DFT results

compound & space group & case & theory & result \\
\hline
CsZr2I5 & P-1 & - & r2SCAN+rVV10 & atomic volume 38 A^3/atom \\
MgFe2O3 & Cmcm & - & r2SCAN+U & maximum on-site magnetic moment 3.32 Bohr magnetons; μ_0M_s 0.00 T; FM stabilisation energy against the most favourable competing order -65 meV per magnetic atom \\
(11$\bar{2}$4)-oriented SnPt$_{2}$Ba surface & P6$_{3}$/mmc, No. 194 & - & r2SCAN & surface energy 0.9 J/m2 \\
(1 1 2)-oriented IrOs$_{2}$MnHf$_{4}$ surface & P4/mmm, No. 123 & treated as non-magnetic & r2SCAN & surface energy 2.6 J/m2 \\
(11$\bar{2}$0)-oriented Al$_{3}$Ca surface & P6$_{3}$/mmc, No. 194 & - & r2SCAN & electron work function 3.7 eV \\
AgAl2 & Fm-3m & (311) surface & r2SCAN & surface energy 1.1 J/m2 \\
HgNO$_{3}$I & Pnma, No. 62 & - & r2SCAN+D4 & atomic volume 20 A^3/atom \\
SrTeI6 & R-3 & - & r2SCAN & atomic volume 44 A^3/atom \\